Simulation summary

PBEsol run on NiFe (P-6m2, #187) (remark: doubtful) finished: formation energy per atom = 0.0 eV per atom
rVV10 run on Mo4S3Te5 (P3m1) finished: formation energy per atom = -0.4 eV per atom
PBE+U run on Sr4Y2Ni2O9 (Fmmm, #69) finished: formation energy per atom = -2.7 eV per atom
MACE-MPA-0 (machine-learned potential) run on In4C2Ge (R3m) (remark: doubtful: it includes the strain energy of another functional's geometry) finished: formation energy per atom = 0.8 eV per atom
PET-OMAD-S (machine-learned potential) run on Na4Au2CTe (Amm2, #38) finished: formation energy per atom = 0.0 eV per atom
LDA run on WNbVSi6 (P2, #3) (remark: doubtful: it includes the strain energy of another functional's geometry) finished: formation energy per atom = -0.5 eV per atom
SCAN run on Pt2GeSi (Pmn21, #31) (remark: doubtful: it includes the strain energy of another functional's geometry) finished: formation energy per atom = -0.7 eV per atom
r²SCAN run on Zr3Al3C5 (P63/mmc) finished: formation energy per atom = -0.8 eV per atom
PBE run on YLuO3 (P3m1, #156), P3m1 order with 17% unlike pairs finished: formation energy per atom = -3.5 eV per atom
r²SCAN run on CdHfO3 (cadmium hafnate) (R3c, #161) finished: formation energy per atom = -2.8 eV per atom
PBE run on PrMn4Al8 (I4/mmm, #139) finished: formation energy per atom = -0.3 eV per atom
PET-OMat-S (machine-learned potential) run on MoCoSiGe (Pmm2) finished: formation energy per atom = -0.1 eV per atom
rev-vdW-DF2 run on GeSc2Se2Te2 (R3m, #160) finished: formation energy per atom = -1.1 eV per atom
MACE-MPA-0 (machine-learned potential) run on hafnium lead carbide MAX phase finished: formation energy per atom = -0.7 eV per atom
PBE run on Ba3HfZr2O9 (Cmmm, #65) (remark: doubtful: it includes the strain energy of another functional's geometry) finished: formation energy per atom = -3.3 eV per atom
MACE-MPA-0 (machine-learned potential) run on AuCuSi4Sn4 (C2, #5) finished: formation energy per atom = 0.2 eV per atom